Calculated properties

According to HSE06, Cd incorporated on the Pd sublattice (next to 6 Al and 7 Pd) in Al$_3$Pd$_5$ [Pbam, orthorhombic] (5% Cd-doped) has a density of states N(E) averaged over approximately E$_F$ ± 0.4 eV of 0.280 states/eV per atom.